Within HSE, ZrCoGe(010) surface (Pnma, No. 62) (thickness t = 5.8 Å) is found to have a WF of 4.26 eV.

Within GGA-PBEsol, Cr2CoNi5 (I4/mmm, No. 139) (remark: doubtful) is found to have a B_0 of 227 GPa.

A S-for-As substitution in β-arsenic tritelluride (1 out of 14) was studied in PBEsol+D3 (remark: doubtful: it includes the strain energy of another functional's geometry), where its substitution energy E_sub equals 1.16 eV.

A Ru-for-Al substitution in PdAl2 (Fm-3m, No. 225) (1 out of 32) was studied in MS1 (remark: doubtful: it includes the strain energy of another functional's geometry), where its substitution energy E_sub equals 2.30 eV.

Within r²SCAN, the (11-20) surface of hcp Ni (P63/mmc) (7.3 Å film) is found to have a magnetization M of 0.75 Bohr magnetons per atom.

Y2ScIrGa3Ge2 (Amm2, No. 38) was studied in r2SCAN+SOC, where its density of states N(E) averaged over approximately E_F ± 0.4 eV equals 0.285 states/eV per atom.

Within LDA, a Pb-for-Ag substitution in AgCuSn (F-43m, No. 216) (1 out of 8) is found to have a density of states N(E) averaged over approximately E_F ± 0.4 eV of 0.359 states/eV per atom.

Ag2GeTe3 (Cmc21, No. 36) was studied in HSE, where its volume per atom equals 31.6 Å³ per atom.

Within GGA-PBEsol, a Pd-for-Si substitution in A15 trichromium silicide (1 out of 8) is found to have a substitution energy E_sub of 2.40 eV.

Within PET-OMAD-S (machine-learned potential), NaAgTa2N4 (I-4) is found to have a Voigt–Reuss–Hill shear modulus of 34.09 GPa, a Young's modulus E in the Hill approximation of 91.68 GPa, a maximum phonon frequency at Γ (simulation cell) of 932.8 cm-1, an enthalpy of mixing ΔH_mix from the I-42d end members NaTaN2 and AgTaN2 of 4.803 meV/atom, a Poisson's ratio from the Hill-averaged bulk and shear moduli of 0.345 and a speed of sound (longitudinal, polycrystalline) of 4.316 km s⁻¹.

La3LuNi4Sn2 (Amm2, No. 38) was studied in r²SCAN, where its calculated E_g equals 0.00 eV.

A neutral O vacancy (site 3 of 4) in SnSi3O8 (C2) (24-atom cell, from the pure elements) was studied in GGA-PBEsol, where its energy of formation equals 3.58 eV.

Ta5Pd(110) surface (P4/mmm, No. 123) (thickness t = 4.6 Å) was studied in HISS, where its calculated E_g equals 0.00 eV.

Within EV93, W4Ir5Zn (P4/mmm, No. 123) is found to have a density of states N(E) averaged over approximately E_F ± 0.4 eV of 0.460 states/eV per atom.

Within r2SCAN+rVV10, a Re-for-Bi substitution in GeBi2Te4 (R-3m, No. 166) (1 out of 8) is found to have a substitution energy E_sub of 2.53 eV.

Within HSEsol, the (10-10) surface of FeCo3Pd2 (P-3m1) (6.8 Å film) is found to have a magnetization M of 1.66 Bohr magnetons per atom.

A Sb-for-Te substitution in dipotassium ditelluride (P63/mmc, No. 194) (1 out of 16) was studied in HSE (remark: doubtful), where its calculated width of the largest electronic gap close to E_F equals 0.721 eV and its calculated electronic gap between occupied and empty levels equals 0.721 eV.

Hg2ZnTe3(11-20) surface (P3m1, No. 156) (thickness t = 9.0 Å) was studied in GGA-PBEsol, where its electron affinity (EA) equals 4.10 eV.

Within LDA, ScAu3(100) surface (Pmmn, No. 59) (thickness t = 9.6 Å) (remark: doubtful: it includes the strain energy of another functional's geometry) is found to have a γ_surf of 1.39 J m⁻².

Within HSE, a Zr-for-Ta substitution in K3Ta2BiO9 (P-3m1, No. 164) (1 out of 4) is found to have a calculated width of the largest electronic gap close to E_F of 2.763 eV, a calculated electronic gap between occupied and empty levels of 0.000 eV and a max. atomic spin moment m_s of 0.181 μB.

Within GGA-PBEsol, neutral Ga on the As site (next to 2 Al, 1 Ga and 1 In) in InGaAlAs3 (C2, No. 5) (36-atom simulation cell, with respect to the elemental phases) is found to have an energy of formation of 2.28 eV.

Within HSE, the (11-20) surface of RbCrSe2 (R3m) (5.7 Å film) (remark: doubtful: the cell's symmetry or starting geometry may have kept it from a lower structure) is found to have a calculated E_g of 0.86 eV.

ordered Cd0.2Hg0.4Zn0.4Se(100) surface (I-4m2, No. 119) (thickness t = 4.2 Å) was studied in GGA-PBEsol, where its γ_surf equals 0.24 J m⁻².

An As-for-Sb substitution (4-fold site) in Sr2Ag4BiSb3 (C222, No. 21) (1 out of 9) was studied in GGA-PBEsol (remark: doubtful), where its density of states N(E) averaged over approximately E_F ± 0.4 eV equals 0.239 states/eV per atom.